Calculated properties

Within DFT (LDA), ZrHfSr2O6 (space group P4/m, tetragonal) (remark: doubtful: the cell and its end members may not have kept one structure) is found to have a ΔH_mix relative to SrZrO3 (Pmc21) and SrHfO3 (Pmc21) of 0.371 meV atom⁻¹.